Calculations on cubic Cs2TcBr6(1 1 0) in Fm-3m (7.4 Å slab) with optB88-vdW yield an electronic DOS in a window of about ±0.2 eV centered on the Fermi energy of 1.642 states/eV per atom.
Calculations on a neutral Se-on-Pb antisite (site 3 of 4) in Pb7Se6Te in R-3m (42-atom cell) with DFT-LDA (remark: doubtful: the moment doesn't fit the electron count, so bands are partly filled on this k-mesh) yield a calculated largest gap near EF of 0.271 eV and a calculated energy of the lowest unoccupied state relative to the highest occupied state of 0.000 eV.
Calculations on tetragonal TaPd6Bi in P4/mmm with r²SCAN yield a unit-cell edge length a of 4.002 Å and a unit-cell parameter c of 8.150 Å.
Calculations on orthorhombic CoCuInBi in Pmc2_1 with GGA-PBEsol yield an electronic DOS in a window of about ±0.2 eV centered on the Fermi energy of 0.735 states/eV per atom, an arithmetic mean of the Voigt and Reuss shear moduli of 26.98 GPa, a VRH Young's modulus of 73.67 GPa, an isotropic Poisson ratio (VRH) of 0.365, a longitudinal wave speed cL in a polycrystal of 3.474 km/s and a polycrystalline transverse sound velocity of 1.600 km/s.
Calculations on tetragonal Nb14VPt in P4/mmm with DFT-LDA yield an electronic DOS in a window of about ±0.4 eV centered on the Fermi energy of 1.085 states/eV per atom.
With r²SCAN+SOC, we obtain for InAg in Pmma (remark: doubtful: it includes the strain energy of another functional's geometry) a ΔH_mix from the P63/mmc end members Ag and In of -12.92 meV per atom.
Calculations on a neutral germanium vacancy in hexagonal LaIrGe in P6_3/mmc (pure-element reservoirs, 24-atom supercell) with GGA-PBEsol yield a formation enthalpy of 2.61 eV.
Calculations on the (100) surface of Zr2TaSi2 in P4/mbm (10.2 Å film) with TM (remark: doubtful: it includes the strain energy of another functional's geometry) yield a surface energy σ of 2.98 J m-2.
Calculations on a sheet of monoclinic InSbS in Cm (1L nanosheet) with HSE06+D3 yield a mean NN distance of 2.576 Å, a geometric thickness (center to center of the outermost atoms) of 5.485 Å, a unit-cell edge length a of 3.985 Å and a b-axis length of 12.56 Å.
Calculations on MgZnSeTe in R3m with HSE yield a mean atomic volume of 27.8 Å^3/atom.
With GGA-PBEsol, we obtain for tetragonal SrRhCoAs2 in I-4m2 an elastic stiffness constant C33 of 93.08 GPa, an elastic stiffness constant C44 of 34.12 GPa, an isotropic Poisson ratio (VRH) of 0.317, a longitudinal wave speed cL in a polycrystal of 4.329 km/s, a polycrystalline transverse sound velocity of 2.239 km/s and a θD from elastic constants of 282.7 K.
Calculations on oxygen-site chlorine (next to 1 Al and 3 Ga) in trigonal ScGaAl2O6 in P-3m1 (with 16.7% chlorine) with revTPSS (remark: doubtful: the moment doesn't fit the electron count, so bands are partly filled on this k-mesh) yield a total spin magnetic moment of the cell of 0.531 μB and a maximum spin magnetic moment on a single atom of 0.226 μB.